(11$\bar{2}$0)-oriented GaIn$_{3}$PSb$_{3}$ surface in No. 160, t$_{film}$ = 8.8 Å by DFT-HSE06 => E$_{vac}$ − E$_{VBM}$ 5.06 eV
Ga$_{2}$InTe$_{3}$ in No. 12, sheet, 2 layers thick by OFR2 => E$_{vac}$ − E$_{VBM}$ 5.07 eV
Ag$_{2}$LaLiP$_{2}$, (10-10) film, film thickness ~15 Å, plane indexed on the ordered lattice by DFT-PBEsol => E$_{vac}$ − E$_{VBM}$ 4.57 eV
(001)-oriented SC16 gallium arsenide surface, t$_{film}$ = 3.5 Å by DFT-HSE06 => E$_{vac}$ − E$_{VBM}$ 5.91 eV [experimental value: GaAs (F-43m): ionisation energy 5.55 eV ((001) face, c(2x8) reconstruction, work function plus Fermi level position)]
S$_{5}$SeSn$_{2}$V in No. 8, sheet, 2 layers thick by HSE06+D3(BJ) (remark: doubtful) => E$_{vac}$ − E$_{VBM}$ 6.72 eV
(11$\bar{2}$0)-oriented Mg$_{2}$SeTe surface in No. 156, t$_{film}$ = 8.8 Å by HISS => E$_{vac}$ − E$_{VBM}$ 6.79 eV
Ca4BiTe2Br in I4/mmm, (100) surface, 9.4 Å film by DFT-HSE06 => E$_{vac}$ − E$_{VBM}$ 4.21 eV
HfZrS4 in C2/c, sheet, 2 layers by rev-vdW-DF2 => E$_{vac}$ − E$_{VBM}$ 6.62 eV
CdCoOS, (100) film, ~11 Å thick, indexed on the ordered crystal's axes, outermost Cd replaced by Zn by DFT-HSE06 => E$_{vac}$ − E$_{VBM}$ 6.14 eV
(010)-oriented BInNP surface in No. 8, t$_{film}$ = 6.0 Å by vdW-DF2 => E$_{vac}$ − E$_{VBM}$ 5.16 eV
(100)-oriented GeK$_{2}$MgS$_{4}$ surface in No. 121, t$_{film}$ = 11.4 Å by DFT-HSE06 => E$_{vac}$ − E$_{VBM}$ 6.80 eV
Se$_{10}$Sn$_{4}$Ti in No. 12, sheet, 1-layer-thick film by r2SCAN+D3(BJ) => E$_{vac}$ − E$_{VBM}$ 6.05 eV
Ga3NP2 in I-4m2, (100) surface, 3.6 Å film by DFT-HSE06 => E$_{vac}$ − E$_{VBM}$ 5.58 eV
(100)-oriented CsNaTe surface in No. 129, t$_{film}$ = 10.5 Å by DFT (LDA) => E$_{vac}$ − E$_{VBM}$ 3.82 eV
(001)-oriented orthorhombic perovskite GaO$_{3}$Y surface, t$_{film}$ = 7.9 Å by DFT-PBEsol => E$_{vac}$ − E$_{VBM}$ 6.11 eV
(110)-oriented CrCs$_{2}$F$_{6}$Na surface in No. 225, t$_{film}$ = 12.2 Å by DFT-r2SCAN => E$_{vac}$ − E$_{VBM}$ 5.13 eV